Simulation summary

r2SCAN+rVV10 predicts that the cesium americium selenide CsAmSe2 [No. 166] has an energy of formation of -1.77 eV per atom.

DFT (r2SCAN) gives intermetallic Sr3LaMg4 [No. 123] a bulk modulus of 23 GPa.

DFT (r2SCAN) predicts that B2 DyAl has a nearest neighbours (Dy–Al) of 3.10 Å.

hybrid DFT (HSE06) gives the calcium silver zinc phosphide Ca2AgZn2P3 [No. 194] a calculated band gap of 0.31 eV.

r2SCAN + SOC gives C10H10N8 [P21/c] a valence spin splitting of 0.00 meV, a valence spin splitting coefficient α of 0.00 eV Å, a conduction spin splitting of 0.00 meV and a conduction spin splitting coefficient α of 0.00 eV Å.

r2SCAN+U gives BaMn(SO4)2 [No. 148] an elastic constant (C15) of 1.9 GPa.

DFT (r2SCAN) predicts that Mg2Ni3Ge2 [Pmma] has a permittivity at 633 nm (ε1) of -5.8 and a permittivity at 633 nm (ε2) of 18.

DFT (r2SCAN) gives the lanthanum cobalt gallium nitride LaCo2GaN [No. 63] a bulk modulus of 121 GPa.

r2SCAN + SOC gives the yttrium cobalt oxide YCo3O6 [No. 12] a r2SCAN gap with the coupling of 1.86 eV.

r2SCAN+U gives the potassium calcium manganese fluoride K4CaMn3F12 [No. 229] an energy above hull of 12 meV/atom and a density of 3.19 g/cm³.

DFT (r2SCAN) gives MgCd(AsO4)F [No. 15] a mean electron mass of 0.37 electron masses.

DFT (r2SCAN) predicts that Gd3NSe3 [No. 62] has a gap slope with pressure of -67.3 meV/GPa, a calculated gap slope with log volume of 4.10 eV, a calculated least direct gap slope with log volume of 4.21 eV, a log moment slope with log volume of 0.02 and a hydrostatic bulk modulus of 61.0 GPa.